{"formula": "α-Al2O3", "sg": "R-3c", "case": "Sc on Al's site, in its lowest form at each charge", "xc": "HSEsol", "remark": "not checked against measurements", "V_rel (q = +1, EF = VBM) [Å^3]": 9.1, "relaxation volume ΔV_rel of the +1 charge state, Fermi energy at the conduction band edge [Å^3]": 17.1}
{"formula": "wurtzite AlN", "sg": "P63mc", "case": "Sc on Al's site next to Sc on Al's site, in its lowest form at each charge", "xc": "HSE06", "remark": "not checked against measurements", "V_rel (q = -1, EF = VBM) [Å^3]": 16.5, "relaxation volume ΔV_rel of the -1 charge state, Fermi energy at the conduction band edge [Å^3]": 9.5, "∂E^f/∂ε_biax, (001) plane, tensile ε > 0, q = -1, EF = VBM [meV/%]": -456, "rate of change of the formation energy with uniaxial-stress tensile strain along [100], q = -1, Fermi energy at the valence band edge, lowest value over orientations [meV/%]": -170, "upper limit over orientations of the formation energy vs. tensile strain slope, uniaxial stress along [100], charge -1, Fermi energy at the valence band edge [meV/%]": -145}
{"formula": "zinc-blende AlAs", "case": "Be–Te defect pair (Be(Al)–Te(As)), energetically preferred configuration in each charge state", "xc": "r2SCAN", "remark": "not checked against measurements", "defect relaxation volume for q = 0 [Å^3]": -0.1, "formation energy sensitivity to equibiaxial tensile strain in the (001) plane for the defect with charge 0, ∂E_form/∂ε [meV/%]": 0, "minimum ∂E_form/∂ε over orientations, uniaxial tension along [110] with lateral relaxation, charge state 0 [meV/%]": -2, "highest slope of formation energy vs. tensile strain among defect orientations, uniaxial stress along [110], charge 0 [meV/%]": 2}
{"formula": "monoclinic HfO2", "case": "C–Sr defect pair (C(O)–Sr(Hf)), energetically preferred configuration in each charge state", "xc": "HSE06", "remark": "not checked against measurements", "V_rel (q = -2, EF = VBM) [Å^3]": 18.6, "relaxation volume ΔV_rel of the -2 charge state, Fermi energy at the conduction band edge [Å^3]": 18.5, "∂E^f/∂ε_biax, (001) plane, tensile ε > 0, q = -2, EF = VBM [meV/%]": -327, "∂E_form/∂ε for [100] uniaxial loading with free lateral relaxation, tensile strain positive, charge -2, Fermi energy at the VBM [meV/%]": -110}
{"formula": "cubic Y2O3", "sg": "Ia-3", "case": "Sb substitutional on Y (Sb(Y)), energetically preferred configuration in each charge state", "xc": "r2SCAN", "remark": "not checked against measurements", "defect relaxation volume for q = 0 [Å^3]": 2.2, "formation energy sensitivity to equibiaxial tensile strain in the (001) plane for the defect with charge 0, ∂E_form/∂ε [meV/%]": -21, "minimum ∂E_form/∂ε over orientations, uniaxial tension along [110] with lateral relaxation, charge state 0 [meV/%]": -9, "highest slope of formation energy vs. tensile strain among defect orientations, uniaxial stress along [110], charge 0 [meV/%]": -7}
{"formula": "4H-SiC", "case": "As–S defect pair (As(Si)–S(C)), energetically preferred configuration in each charge state", "xc": "HSE06", "remark": "the pair may not be bound; not checked against measurements", "V_rel (q = +3, EF = VBM) [Å^3]": 11.7, "relaxation volume ΔV_rel of the +3 charge state, Fermi energy at the conduction band edge [Å^3]": 12.8, "∂E^f/∂ε_biax, (001) plane, tensile ε > 0, q = +3, EF = VBM [meV/%]": -415, "rate of change of the formation energy with uniaxial-stress tensile strain along [100], q = +3, Fermi energy at the valence band edge, lowest value over orientations [meV/%]": -166, "upper limit over orientations of the formation energy vs. tensile strain slope, uniaxial stress along [100], charge +3, Fermi energy at the valence band edge [meV/%]": -163}
{"formula": "HfZrO4", "sg": "Pc", "case": "Ga–Ti defect pair (Ga(Hf)–Ti(Hf)), ordered phase of the alloy, minimum-energy defect configuration at each q", "xc": "HSE06", "remark": "the pair may not be bound; not checked against measurements", "V_rel (q = -2, EF = VBM) [Å^3]": 0.5, "relaxation volume ΔV_rel of the -2 charge state, Fermi energy at the conduction band edge [Å^3]": -3.0}
{"formula": "rhombohedral LaAlO3", "sg": "R-3c", "case": "Ca–Ca defect pair (Ca(La)–Ca(La)), energetically preferred configuration in each charge state", "xc": "DD-r²SCAN", "remark": "rough, as the host's stress is far from linear; not checked against measurements", "defect relaxation volume for q = 0 [Å^3]": -0.9, "formation energy sensitivity to equibiaxial tensile strain in the (001) plane for the defect with charge 0, ∂E_form/∂ε [meV/%]": 78, "minimum ∂E_form/∂ε over orientations, uniaxial tension along [100] with lateral relaxation, charge state 0 [meV/%]": -39, "highest slope of formation energy vs. tensile strain among defect orientations, uniaxial stress along [100], charge 0 [meV/%]": 99}